Simulation summary

According to SevenNet-0 (machine-learned potential), Rb4AsI in C2/m, no. 12 has a volume of 55 A^3/atom.
At the DFT (r2SCAN) level, niobium boride (NbB4) in C2/m, no. 12 shows a calculated Eg of 0.0 eV.
According to DFT-PBEsol, a (101) slab of CaSc4Zn5 intermetallic in P4/mmm, no. 123 (thickness t = 13.2 Å) has an E_surf of 1.5 J/m^2.
At the DFT-PBEsol level, the (100) surface of HfNiSi3 in Cmmm (3.9 Å film) shows a density of states within about 0.2 eV of the Fermi energy of 0.455 states/eV per atom.
At the BEEF-vdW level, Ag3Pt2Cu3 intermetallic in C2/m, no. 12 shows a calculated Eg of 0.0 eV.
At the DFT (r2SCAN) level, Ge substituting for Sn in Cs2ZnSnTe4 in I-42m (1 in 4) shows a substitution energy E_sub of 0.5 eV.
At the vdW-DF-cx level, a (100) slab of indium titanium oxide (In2TiO3) in Pnma, no. 62 (thickness t = 6.0 Å) (remark: doubtful: it includes the strain energy of another functional's geometry) shows an E_surf of 0.5 J/m^2.
According to DFT-PBEsol, Ti2Ag3 intermetallic in P4/nmm, no. 129 has a bulk modulus B of 134 GPa.